First-principles data

Within DFT (PBEsol), a neutral B vacancy in BC₇Cs (Amm2) (supercell of 36 atoms) is found to have a net spin magnetization integrated over the cell of 1 μB and a maximum spin magnetic moment on a single atom of 0.203 μB. Within WC, Se-site Br in a sheet of ordered InSe₀.₅S₀.₅ (sublattice concentration 1/9) (remark: doubtful) is found to have a net spin magnetization integrated over the cell of 0.071 μB and a maximum spin magnetic moment on a single atom of 0.003 μB. Pd-site Ag in C₄Cs₄PdPt (P-3m1) (sublattice concentration 1/4) was studied in optB88-vdW (remark: doubtful), where its net spin magnetization integrated over the cell equals 0.499 μB and its maximum spin magnetic moment on a single atom equals 0.099 μB. Within rSCAN, a neutral Al vacancy (site 1 of 2) in AlGa₂P₃ (P3m1) (supercell of 36 atoms) (remark: doubtful: the moment doesn't fit the electron count, so bands are partly filled on this k-mesh) is found to have a net spin magnetization integrated over the cell of 2.762 μB and a maximum spin magnetic moment on a single atom of 0.256 μB. Within r2SCAN+rVV10, N-site O in chromium nitride (I4/mmm) (sublattice concentration 1/16) is found to have a net spin magnetization integrated over the cell of 0.023 μB and a maximum spin magnetic moment on a single atom of 2.300 μB. Te substituting for Cl in Na3OCl (Pm-3m) (1 in 8) was studied in r2SCAN meta-GGA, where its net spin magnetization integrated over the cell equals 1 μB and its maximum spin magnetic moment on a single atom equals 0.207 μB. Within DFT (PBEsol), a neutral N vacancy (next to 3 Si) in ordered Ge₀.₅Si₂.₅N₄ (I-4) (supercell of 28 atoms) (remark: doubtful) is found to have a net spin magnetization integrated over the cell of 0.484 μB and a maximum spin magnetic moment on a single atom of 0.078 μB. Within DFT (PBEsol), a neutral Ge vacancy (site 6 of 9) in ordered Ge₀.₇₅Si₀.₂₅ (Cm) (supercell of 36 atoms) (remark: doubtful) is found to have a net spin magnetization integrated over the cell of 0.209 μB and a maximum spin magnetic moment on a single atom of 0.021 μB. Within DFT (PBE), Te-site P in BiKTe₂ (R-3m) (doped at 1 in 14, biaxially strained by -0.8% in the (0001) plane) (remark: doubtful) is found to have a net spin magnetization integrated over the cell of 0.964 μB. Si substituting for N (site 7 of 8) in YSc5In2N8 (R3m) (1 in 24) was studied in DFT (PBE), where its net spin magnetization integrated over the cell equals 0.995 μB and its maximum spin magnetic moment on a single atom equals 0.145 μB. Within DFT (PBE), Ti-site Bi (site 3 of 3) in Ba₂O₉SrTi₃ (P3m1) (sublattice concentration 1/6) is found to have a net spin magnetization integrated over the cell of 1 μB and a maximum spin magnetic moment on a single atom of 0.179 μB. Within DFT (PBEsol), Al-site Sn (site 2 of 3) in Al₃As₇Ga₄ (R3m) (sublattice concentration 1/9) (remark: doubtful: it relaxed to a cell whose proportions differ from the given one's by over 8%) is found to have a net spin magnetization integrated over the cell of 0.280 μB and a maximum spin magnetic moment on a single atom of 0.029 μB. Se-site Br (site 3 of 4) in MoSSe (P3m1) (Br doping level: 8.33%) was studied in DFT (PBEsol) (remark: doubtful), where its net spin magnetization integrated over the cell equals 0.000 μB and its maximum spin magnetic moment on a single atom equals 0.000 μB. Within DFT (PBEsol), a neutral K vacancy in BBe₂F₂KO₃ (R32) (supercell of 36 atoms) is found to have a net spin magnetization integrated over the cell of 0.996 μB and a maximum spin magnetic moment on a single atom of 0.105 μB. O-site F in zinc chromite (I4₁/amd) (sublattice concentration 1/16) was studied in r2SCAN meta-GGA, where its net spin magnetization integrated over the cell equals 0.977 μB and its maximum spin magnetic moment on a single atom equals 2.685 μB. A neutral Ce vacancy in ceria (CeO2) (Fm-3m) (24-atom cell) was studied in LAK, where its net spin magnetization integrated over the cell equals 4 μB and its maximum spin magnetic moment on a single atom equals 0.427 μB.